Compound  Symmetry  System  Method  Result
NbMoWCrN₂  P4mm  -  PBEsol  average volume per atom 12 Å³/atom
TiNb₂N₃  P-6m2  C_N defect (next to 6 Nb), site fraction 1/12  PBEsol  ΔE_sub 2.3 eV